Computed values

formula; space group; theory; result
Ba2Au3ZnIn4; P-4m2, #115; r2SCAN; "CIE L* 85; a* -2; b* (CIELAB color) 14; chroma (C*ab) 14"
CuZn2GeSe4; I-42m, #121; r2SCAN; "closest Cu–Se contact distance 2.39 Å; closest Zn–Se contact distance 2.47 Å; closest Ge–Se contact distance 2.57 Å"
BaCuSnP; P4/nmm, #129; r2SCAN+rVV10; density of states at the Fermi energy 0.59 per eV per atom
Na5EuNbP4; Cc, #9; r2SCAN; "electron effective mass along an axis tilted 12 degrees from [101] 0.47 m_0; electron effective mass me* along the b direction 1.4 m_0; electron effective mass along an axis tilted 2 degrees from [10−1] 1.6 m_0"
Eu2NiPdGa4; Amm2, #38; r2SCAN; "(ρλ)_max (worst transport axis) 21.1 ×10⁻¹⁶ Ω m²; current spin polarisation P -19 %"
AcMo(PO4)2; P-3, #147; r2SCAN+U; "electron effective mass in the ab plane 7.0 m_0; electron effective mass along the c axis 11 m_0"
NaRhTeO6; P-31c, #163; r2SCAN; "Rh magnetic moment 0.86 Bohr magnetons; O magnetic moment 0.14 Bohr magnetons"
Sr2Pt2Cu; Immm; r2SCAN; (ρλ)_max (worst transport axis) 31.6 ×10⁻¹⁶ Ω m²
BaCu2(PO4)2·H2O; P2_12_12_1, #19; r2SCAN+U; "hull distance 0.0 meV atom⁻¹; mass density 4.27 g cm⁻³"
Gd2UO6; Immm, #71; r2SCAN; "Gd 5d orbital occupancy per atom 1.1; occupied Gd 5d band centre relative to the VBM -2.93 eV; Gd 4f orbital occupancy per atom 7.1; occupied Gd 4f band centre relative to the VBM -2.25 eV; U 6d orbital occupancy per atom 1.5; occupied U 6d band centre relative to the VBM -3.79 eV"
La3Mg2Ga9; Immm, #71; r2SCAN; average volume per atom 21.0 Å^3/atom
NaCu2NbS4; Ama2; r2SCAN shifted to the HSE06 gap; "refractive index at 589 nm for light polarized along a 2.45; index of refraction for b-polarized light (589 nm) 2.46; refractive index at 589 nm for light polarized along c 2.61"
CaCoIn4; Pmma, #51; r2SCAN; "average Bader volume of Ca 15.3 Å3; average Bader volume of Co 16.6 Å3; average Bader volume of In 25.4 Å3"
Na3Li2ReO6; C2/m, #12; HSE06; "calculated smallest direct band-gap energy Eg,dir 3.76 eV; calculated E_gap with SO coupling 3.60 eV; calculated direct band gap with SOC 3.67 eV"
NaBaNdSi3O9; P2_12_12_1, #19; r2SCAN; "Vzz(Na) -1.02 ×10²¹ V/m²; η of the EFG at Na 0.83; magnitude of the Na quadrupole coupling constant 2.57 MHz; Na NQR frequency ν_NQR (highest line) 1.42 MHz; Vzz(Ba) -8.13 ×10²¹ V/m²; η of the EFG at Ba 0.70"
AuGeTeO6; C2/c, #15; r2SCAN; "electron effective mass along an axis tilted 19 degrees from [101] 1.1 m_0; electron effective mass along an axis tilted 17 degrees from [10−1] 6.5 m_0; electron effective mass me* along the b direction 8.8 m_0"